{"formula": "reaction HfH(cyclo[CCHCHCHCH])Cp(NH)Cl* → HfH(cyclo[CCHCHCHCH])CpCl* + NH* on Hf/N-terminated HfN(100)", "xc": "RPBE//rev-vdW-DF2", "remark": "this method puts whole depositions too far uphill", "reaction energy at infinite separation of the adsorbed species [eV]": 1.34}
{"formula": "HCHO(ads) → HCO(ads) + H(ads) on Rh(111) at a CH2CHCH2 precoverage of 3.0 nm⁻²", "case": "1.01 nm² cell", "xc": "optB88-vdW//rev-vdW-DF2", "remark": "not checked against measurements", "reaction energy at infinite separation of the adsorbed species [eV]": -0.47}
{"formula": "reaction CH3OH* → CH3* + OH* on Ir(211) precovered with 1.6 acac per nm²", "case": "1.82 nm² cell, acac: acetylacetonate", "xc": "RPBE//rev-vdW-DF2", "remark": "not checked against measurements; the layer has a lower arrangement that the search missed; the search may have missed a lower arrangement of the layer", "reaction energy at infinite separation of the adsorbed species [eV]": -0.89}
{"formula": "bare monoclinic HfO2(-111)", "case": "reaction CCTBA → CO* + C11H10Co2O5* (dissociative adsorption), 1.31 nm² cell", "xc": "r²SCAN+rVV10", "remark": "not checked against measurements", "energy of the product relative to the separated reactants [eV]": -0.13, "reaction energy at the most stable site found, from separated reactants to product [eV]": -1.22}
{"formula": "the reaction Zr(C2H5)F3* + H* → ZrF3* + C2H6* on Al-terminated D023-ZrAl3(110)", "xc": "r²SCAN+rVV10//rev-vdW-DF2", "remark": "this method puts whole depositions too far uphill", "reaction energy at infinite separation of the adsorbed species [eV]": 0.48}
{"formula": "the reaction CH3CCHCCH* → CH3CCHC* + CH* on Al-terminated Ni2Al3(10-11)", "xc": "RPBE//rev-vdW-DF2", "remark": "not checked against measurements", "reaction energy at infinite separation of the adsorbed species [eV]": -1.00}
{"formula": "reaction W(CH3)* → W* + CH3* on Si-terminated tetragonal WSi2(112) precovered with 4.8 CH per nm²", "case": "1.24 nm² cell", "xc": "rev-vdW-DF2", "remark": "this method puts whole depositions too far uphill; the surface itself rearranges; the layer rearranges into a higher form than its reference, and a lower one may exist", "reaction energy at infinite separation of the adsorbed species [eV]": -0.25}
{"formula": "amorphous SiCN:H dielectric whose H atomic fraction is 21% (represented by Si46N32C26H28)", "case": "reaction Si-N + HCl → Si-Cl + H-N of one molecule with one Si-N bond, lowest found in a search over such bonds", "xc": "r²SCAN on r²SCAN+rVV10 geometries", "remark": "the same calculation in r2SCAN+rVV10 missed its lab check on reaction energies; the glass is a bond-switching model; this glass's gap and easiest reactions may be those of defects", "reaction energy relative to the gas-phase molecule and the pristine glass (negative = exothermic) [eV]": -1.18}
{"formula": "dissociation of adsorbed CH2C(C)NCCHN into adsorbed CHC(C)NCCHN and H on the Co/Si-terminated CoSi2(110) surface", "xc": "RPBE//rev-vdW-DF2", "remark": "not checked against measurements", "reaction energy at infinite separation of the adsorbed species [eV]": 0.25}
{"formula": "the reaction NiCp(NO)* → Ni(NO)* + (Cp)* on Ni(111)", "xc": "r²SCAN+rVV10//rev-vdW-DF2", "remark": "this method puts whole depositions too far uphill; a ligand is bound by another atom than usual", "reaction energy at infinite separation of the adsorbed species [eV]": -0.04}
{"formula": "non-crystalline TiSi2O6", "case": "reaction Si-O + NH3 → Si-NH2 + H-O of one molecule with one Si-O bond, at one 1.63 Å bond picked as typical, with the attacked Si bonded to 4 O, and the leaving O to 2 Si at an angle of 126° to the bond", "xc": "PBE0-D3(BJ) on r²SCAN+rVV10 geometries", "remark": "the same calculation in r2SCAN+rVV10 missed its lab check on reaction energies; a learned potential made the glass; other bonds change too; the search is unsure in glasses with a metal; counted from a lower form of the glass", "reaction energy relative to the gas-phase molecule and the pristine glass (negative = exothermic) [eV]": 0.72}
{"formula": "clean (10-10) facet of wurtzite-phase ZnO", "case": "reaction AlMe2* → AlMe* + Me* (further dissociation; following AlMe3 → AlMe2* + Me*; the grafted Al is bonded to two O and one Zn of the surface), 1.34 nm² cell", "xc": "ωB97M-V//r²SCAN+rVV10", "remark": "not checked against measurements", "energy of the products relative to the reactants [eV]": -0.01}
{"formula": "the reaction Zr(CH3O)(MeCp)2(CH3)* → Zr(CH3O)(MeCp)(CH3)* + (MeCp)* on Si-terminated ZrSi2(021) (axes c < a < b)", "xc": "rev-vdW-DF2", "remark": "this method puts whole depositions too far uphill", "reaction energy at infinite separation of the adsorbed species [eV]": -0.73}
{"formula": "reaction AlCpI* → AlI* + (Cp)* on Al/Cu-terminated η2-CuAl(001) (axes b < c < a)", "xc": "rev-vdW-DF2", "remark": "this method puts whole depositions too far uphill; an adsorbate has partly split", "reaction energy at infinite separation of the adsorbed species [eV]": -0.32}
{"formula": "GaN(0001), with OH on three in four of the top Ga atoms and H2O on the rest", "case": "reaction O-H* + Ti(NMe2)4 → O-Ti(NMe2)3* + HNMe2 (first ligand exchange), 1.05 nm² cell", "xc": "rev-vdW-DF2//r²SCAN+rVV10", "remark": "not checked against measurements; other bonds change too; the polar slab has an unscreened field", "E_rxn (separated products vs. separated reactants) [eV]": -2.15, "reaction energy excluding product desorption (separated reactants to adsorbed products) [eV]": -1.19}
{"formula": "reaction Cu(hfac)* + H* → Cu* + Hhfac* on Al/Cu-terminated θ-CuAl2(101)", "case": "Hhfac: hexafluoroacetylacetone (enol), hfac: hexafluoroacetylacetonate", "xc": "r²SCAN+rVV10//rev-vdW-DF2", "remark": "this method puts whole depositions too far uphill", "reaction energy at infinite separation of the adsorbed species [eV]": 0.58}